Calculated properties

Task: estimate the PBEsol on r²SCAN+rVV10 geometries result for BaTiO3 perovskite with 2 H_i and 1 V_Ba per 8 f.u. (stress-free P1 cell, most stable ordering found, pseudocubic frame with a ≤ b ≤ c) (remark: not checked against measurements).
Answer: mean Born effective charge of O along a -3.00 e, mean Born effective charge of O along b -2.76 e, mean Born effective charge of O along c -2.73 e, mean Born effective charge of H along a 0.38 e, mean Born effective charge of H along b 0.45 e and mean Born effective charge of H along c 0.47 e

Task: estimate the PBEsol on r²SCAN+rVV10 geometries result for SrSnO3 (perovskite) (film orientation (001), biaxial strain +1%, space group Pnma (No. 62), pseudocubic frame with a ≤ b) (remark: not checked against measurements).
Answer: mean Born effective charge of O along a -2.29 e, mean Born effective charge of O along b -2.29 e and mean Born effective charge of O along c -2.25 e

Q: What does PBEsol on r²SCAN+rVV10 geometries give for Mg-substituted rutile TiO2 (8-f.u. supercell, 1 Mg_Ti, 1 oxygen vacancy) ((001) film, biaxial strain ε = -2%, minimum-energy configuration among those sampled, Cm space group, ideal rutile coordinates with a ≤ b) (remark: not checked against measurements)?
A: The mean Born effective charge of O along a is -2.81 e, the mean Born effective charge of O along b is -2.81 e and the mean Born effective charge of O along c is -3.15 e.

Task: estimate the PBEsol on r²SCAN+rVV10 geometries result for a Ruddlesden-Popper Sr2TiO4 supercell (4 f.u.) containing 2 La on the Sr sublattice and 2 Al on the Ti sublattice (lowest arrangement found, stress-free, space group Pmma, the ideal Ruddlesden-Popper cell's axes a ≤ b) (remark: not checked against measurements).
Answer: mean Born effective charge of O along a -2.54 e, mean Born effective charge of O along b -2.54 e and mean Born effective charge of O along c -2.53 e

Q: What does PBEsol on r²SCAN+rVV10 geometries give for a periodic stack of TiO2 and HfO2 (001) layers sharing one rutile lattice (5/1 cation-plane stacking, stress-free, C2/m symmetry, parent rutile axes (a ≤ b)) (remark: not checked against measurements; the rutile cell can't hold a distortion that may lower it)?
A: The mean Born effective charge of O along a is -3.00 e, the mean Born effective charge of O along b is -3.00 e and the mean Born effective charge of O along c is -3.63 e.

Task: estimate the PBEsol on r²SCAN+rVV10 geometries result for an anatase TiO2 supercell of 8 formula units with 1 Ti replaced by Ga and 1 Li added interstitially (most stable arrangement identified, P222 cell fully relaxed at 0 GPa, ideal anatase axis convention with a ≤ b) (remark: not checked against measurements).
Answer: mean Born effective charge of O along a -3.10 e, mean Born effective charge of O along b -3.10 e, mean Born effective charge of O along c -2.72 e, mean Born effective charge of Li along a 0.98 e, mean Born effective charge of Li along b 0.98 e and mean Born effective charge of Li along c 1.08 e

Task: estimate the PBEsol on r²SCAN+rVV10 geometries result for La-substituted rutile TiO2 (8-f.u. supercell, 2 La_Ti, 1 oxygen vacancy) (lowest-energy ordering identified, epitaxial (110) film strained biaxially by +2%, P1, parent rutile axes with a ≤ b) (remark: not checked against measurements; the rutile cell is partly reconstructed; for one orientation of the dopants).
Answer: mean Born effective charge of O along a -2.43 e, mean Born effective charge of O along b -2.50 e and mean Born effective charge of O along c -2.85 e

Task: estimate the PBEsol on r²SCAN+rVV10 geometries result for CaTiO3 (perovskite) ((110) film clamped to the lattice of SrRuO3, space group Pna21, pseudocubic axes a ≤ b) (remark: not checked against measurements).
Answer: mean Born effective charge of O along a -3.07 e, mean Born effective charge of O along b -3.07 e and mean Born effective charge of O along c -2.83 e

Q: What does PBEsol on r²SCAN+rVV10 geometries give for TiO2 in the rutile structure with Sr on 1 of the Ti sites and F on 2 of the O sites in 16 formula units (stress-free P1 cell, most stable atomic arrangement found, axes from the ideal rutile unit cell (a ≤ b)) (remark: not checked against measurements; the rutile cell can't hold a distortion that may lower it)?
A: The mean Born effective charge of O along a is -2.88 e, the mean Born effective charge of O along b is -2.84 e, the mean Born effective charge of O along c is -3.45 e, the mean Born effective charge of F along a is -1.61 e, the mean Born effective charge of F along b is -1.65 e and the mean Born effective charge of F along c is -2.00 e.

Q: What does PBEsol on r²SCAN+rVV10 geometries give for SrTiO3 (perovskite) ((001) film clamped to the lattice of BaSnO3, space group Ima2, pseudocubic axes a ≤ b) (remark: not checked against measurements)?
A: The mean Born effective charge of O along a is -2.56 e, the mean Born effective charge of O along b is -2.56 e and the mean Born effective charge of O along c is -2.97 e.

Task: estimate the PBEsol on r²SCAN+rVV10 geometries result for TiO2 (anatase, 8 f.u.) with Er on 1 of the Ti sites and F on 1 of the O sites (lowest arrangement found, stress-free, space group Cmm2, the ideal anatase cell's axes a ≤ b) (remark: not checked against measurements).
Answer: mean Born effective charge of O along a -2.85 e, mean Born effective charge of O along b -3.25 e, mean Born effective charge of O along c -2.81 e, mean Born effective charge of F along a -3.52 e, mean Born effective charge of F along b -0.87 e and mean Born effective charge of F along c -0.91 e

Task: estimate the PBEsol on r²SCAN+rVV10 geometries result for SrTiO3 (perovskite) ((111) film at +0.5% biaxial strain, space group Cc, pseudocubic axes a ≤ b ≤ c) (remark: not checked against measurements; its symmetry isn't settled).
Answer: mean Born effective charge of O along a -3.18 e, mean Born effective charge of O along b -3.20 e and mean Born effective charge of O along c -3.20 e

Task: estimate the PBEsol on r²SCAN+rVV10 geometries result for a superlattice of alternating (111) layers of rock-salt MgO and BeO (3/1 cation-plane sequence, zero-stress C2/m structure, pseudocubic axis convention a ≤ b ≤ c) (remark: not checked against measurements; the rock-salt cell is probably only metastable).
Answer: mean Born effective charge of O along a -1.90 e, mean Born effective charge of O along b -1.95 e and mean Born effective charge of O along c -1.95 e

Q: What does PBEsol on r²SCAN+rVV10 geometries give for CaTiO3 (perovskite) ((111) film at +2% biaxial strain, space group Pc, pseudocubic axes a ≤ b ≤ c) (remark: not checked against measurements)?
A: The mean Born effective charge of O along a is -3.07 e, the mean Born effective charge of O along b is -3.07 e and the mean Born effective charge of O along c is -2.99 e.

Q: What does PBEsol on r²SCAN+rVV10 geometries give for anatase-phase TiO2 in which zirconium replaces 1 of the titanium atoms in 8 formula units ((001) thin film, 0% in-plane biaxial strain, P-42m, ideal anatase cell setting with a ≤ b) (remark: not checked against measurements)?
A: The mean Born effective charge of O along a is -3.21 e, the mean Born effective charge of O along b is -3.21 e and the mean Born effective charge of O along c is -2.80 e.

Q: What does PBEsol on r²SCAN+rVV10 geometries give for a perovskite (CaTiO3)_8 cell with Al occupying 1 and Ta occupying 1 of the Ti positions (stress-free P-1 structure, most stable ordering found, pseudocubic frame with a ≤ b ≤ c) (remark: not checked against measurements)?
A: The mean Born effective charge of O along a is -2.97 e, the mean Born effective charge of O along b is -2.98 e and the mean Born effective charge of O along c is -2.98 e.

Task: estimate the PBEsol on r²SCAN+rVV10 geometries result for TiO2 in the rutile structure with Sc on 1 of the Ti sites and Cl on 1 of the O sites in 8 formula units (most stable of the configurations tested, unstressed, monoclinic Cm, axes as in ideal rutile with a ≤ b) (remark: not checked against measurements).
Answer: mean Born effective charge of O along a -2.84 e, mean Born effective charge of O along b -2.81 e, mean Born effective charge of O along c -3.33 e, mean Born effective charge of Cl along a -1.32 e, mean Born effective charge of Cl along b -1.33 e and mean Born effective charge of Cl along c -1.61 e

Q: What does PBEsol on r²SCAN+rVV10 geometries give for rutile TiO2 with 2 Y for Ti and 1 O vacancy in 8 formula units (lowest arrangement found, (001) film at +2% biaxial strain, space group Imm2, the ideal rutile cell's axes a ≤ b) (remark: not checked against measurements)?
A: The mean Born effective charge of O along a is -2.58 e, the mean Born effective charge of O along b is -2.58 e and the mean Born effective charge of O along c is -3.01 e.

Task: estimate the PBEsol on r²SCAN+rVV10 geometries result for Y-substituted rutile TiO2 (8-f.u. supercell, 2 Y_Ti, 1 oxygen vacancy) (lowest-energy config. found, (110) film strained to match RuO2, s.g. Cm, ideal rutile axes a ≤ b) (remark: not checked against measurements; the rutile cell is partly reconstructed; for one orientation of the dopants).
Answer: mean Born effective charge of O along a -2.43 e, mean Born effective charge of O along b -2.64 e and mean Born effective charge of O along c -2.91 e

Task: estimate the PBEsol on r²SCAN+rVV10 geometries result for a periodic stack of TiO2 and SnO2 (100) layers sharing one rutile lattice (monoclinic Pc, 2:2 cation planes per period, zero-stress geometry, ideal rutile frame) (remark: not checked against measurements).
Answer: mean Born effective charge of O along a -2.46 e, mean Born effective charge of O along b -2.56 e and mean Born effective charge of O along c -2.80 e

Q: What does PBEsol on r²SCAN+rVV10 geometries give for the layered Ruddlesden-Popper perovskite Sr5Ti4O13 ((001) film at +1% biaxial strain, space group Cmc21, the ideal Ruddlesden-Popper cell's axes a ≤ b) (remark: not checked against measurements; its symmetry isn't settled)?
A: The mean Born effective charge of O along a is -3.07 e, the mean Born effective charge of O along b is -3.07 e and the mean Born effective charge of O along c is -3.01 e.

Task: estimate the PBEsol on r²SCAN+rVV10 geometries result for rutile TiO2 with 2 Ba for Ti and 2 O vacancies in 8 formula units (lowest arrangement found, stress-free, space group C2, the ideal rutile cell's axes a ≤ b) (remark: not checked against measurements; the rutile cell is probably only metastable; the rutile cell is partly reconstructed; functionals give different space groups; the structure is a saddle, not a minimum).
Answer: mean Born effective charge of O along a -2.43 e, mean Born effective charge of O along b -2.39 e and mean Born effective charge of O along c -2.65 e

Task: estimate the PBEsol on r²SCAN+rVV10 geometries result for perovskite BaTiO3 ((111) film at 0% biaxial strain, space group Cm, pseudocubic axes a ≤ b ≤ c) (remark: not checked against measurements; functionals give different space groups).
Answer: mean Born effective charge of O along a -3.04 e, mean Born effective charge of O along b -2.98 e and mean Born effective charge of O along c -2.98 e

Q: What does PBEsol on r²SCAN+rVV10 geometries give for the anatase polymorph of TiO2 with 1 O-site vacancy and substitution of 1 Ti by Ba per 16 formula units (most stable arrangement identified, P1 cell fully relaxed at 0 GPa, ideal anatase axis convention with a ≤ b) (remark: not checked against measurements; the anatase cell is partly reconstructed)?
A: The mean Born effective charge of O along a is -3.16 e, the mean Born effective charge of O along b is -2.98 e and the mean Born effective charge of O along c is -2.74 e.

Q: What does PBEsol on r²SCAN+rVV10 geometries give for a periodic stack of TiO2 and ZrO2 (100) layers sharing one rutile lattice (2 and 1 cation planes in turn, stress-free, space group Pnn2, the ideal rutile cell's axes) (remark: not checked against measurements; the rutile cell can't hold a distortion that may lower it)?
A: The mean Born effective charge of O along a is -2.97 e, the mean Born effective charge of O along b is -2.99 e and the mean Born effective charge of O along c is -3.26 e.

Task: estimate the PBEsol on r²SCAN+rVV10 geometries result for GdScO3 (perovskite) (film orientation (001), biaxial strain 0%, space group Pnma (No. 62), pseudocubic frame with a ≤ b) (remark: not checked against measurements; functionals give different space groups).
Answer: mean Born effective charge of O along a -2.71 e, mean Born effective charge of O along b -2.48 e and mean Born effective charge of O along c -2.71 e

Task: estimate the PBEsol on r²SCAN+rVV10 geometries result for Al-substituted rutile TiO2 (16-f.u. supercell, 2 Al_Ti, 1 oxygen vacancy) (lowest-energy config. found, fully strained (101) epi film on RuO2, SG P1, ideal rutile a, b, c axes) (remark: not checked against measurements; the rutile cell can't hold a distortion that may lower it; for one orientation of the dopants).
Answer: mean Born effective charge of O along a -2.81 e, mean Born effective charge of O along b -2.71 e and mean Born effective charge of O along c -3.43 e

Task: estimate the PBEsol on r²SCAN+rVV10 geometries result for B1 MgO with 2 substitutional Be on the Mg sublattice per 16-formula-unit supercell (one quasi-random cell, (111) film clamped to the lattice of VN, space group P1, pseudocubic axes a ≤ b ≤ c) (remark: not checked against measurements).
Answer: mean Born effective charge of O along a -1.96 e, mean Born effective charge of O along b -1.96 e and mean Born effective charge of O along c -1.96 e

Task: estimate the PBEsol on r²SCAN+rVV10 geometries result for SrTiO3 (perovskite) ((110) film clamped to the lattice of SrRuO3, space group Cc, pseudocubic axes a ≤ b) (remark: not checked against measurements; its symmetry isn't settled).
Answer: mean Born effective charge of O along a -3.22 e, mean Born effective charge of O along b -3.22 e and mean Born effective charge of O along c -3.17 e

Q: What does PBEsol on r²SCAN+rVV10 geometries give for anatase-phase TiO2 in which zirconium replaces 2 of the titanium atoms in 8 formula units (single SQS, zero stress, space group P-1, ideal anatase axes with a ≤ b) (remark: not checked against measurements)?
A: The mean Born effective charge of O along a is -3.13 e, the mean Born effective charge of O along b is -3.11 e and the mean Born effective charge of O along c is -2.73 e.

Task: estimate the PBEsol on r²SCAN+rVV10 geometries result for B1 MgO with 2 substitutional Be on the Mg sublattice per 16-formula-unit supercell (monoclinic Cm, one special quasirandom structure, stress-free, pseudocubic axes a ≤ b ≤ c) (remark: not checked against measurements).
Answer: mean Born effective charge of O along a -1.96 e, mean Born effective charge of O along b -1.96 e and mean Born effective charge of O along c -1.97 e

Q: What does PBEsol on r²SCAN+rVV10 geometries give for La-substituted rutile TiO2 (12-f.u. supercell, 2 La_Ti, 1 oxygen vacancy) (stress-free P1 cell, most stable atomic arrangement found, axes from the ideal rutile unit cell (a ≤ b)) (remark: not checked against measurements; the rutile cell is probably only metastable; the rutile cell is partly reconstructed; the rutile cell can't hold a distortion that may lower it)?
A: The mean Born effective charge of O along a is -2.65 e, the mean Born effective charge of O along b is -2.85 e and the mean Born effective charge of O along c is -2.98 e.